HSE run on Sr2Cu (I4/mcm, #140), (101) surface plane, 7.7 Å film finished: DOS within ~0.2 eV of EF = 0.592 states/eV per atom
r2SCAN+SOC run on IrSnS4 (C2/m, #12), nanosheet, 2 layers finished: DOS within ~0.2 eV of EF = 0.603 states/eV per atom